| Formula | System | Method | Remark | Result |
|---|---|---|---|---|
| interstitial H in a stack of amorphous SiO2 between TaN(001) electrodes with 4.0 extra O per nm² | 1.6 Å from the outermost atomic plane of the electrode at interface 1, 8.0×10¹³ cm⁻² | DFT (PBEsol) | one site in one model | Bader electrons gained by the electrode from the defect -0.29; hydrogen Bader charge -0.41 e |
| F_O in the TaN(001)/a-Al2O3/TaN(001) stack | 2.0 Å from the terminating plane of the electrode at interface 1, local bonding 2 Al + 1 Ta, density per area 8.0×10¹³ cm⁻² | DFT (PBEsol) | one site in one model | Bader electrons gained by the electrode from the defect 0.52; fluorine Bader charge -0.89 e |
| N on O's site in a stack of monoclinic HfO2(010) between W(110) electrodes | 1.5 Å from the electrode's outer plane at interface 1, at a site bonded to 1 Hf + 2 W, 9.4×10¹³ per cm² | DFT (PBEsol) | one site in one model; the defect moves or rebonds away from this site | Bader electrons gained by the electrode from the defect -0.34; nitrogen Bader charge -1.61 e |
| substitutional N at the O site in an amorphous SiO2 stack between TiN(001) electrodes with 1.7 extra O/nm² | in a-SiO2, 9.7 Å from the outermost atomic plane of the electrode at interface 1, coordinated by 2 Si, 8.6×10¹³ cm⁻² | DFT (r2SCAN) | one site in one model; a level is partly filled, so the charge isn't a whole one | Bader electrons gained by the electrode from the defect -0.36; nitrogen Bader charge -2.16 e |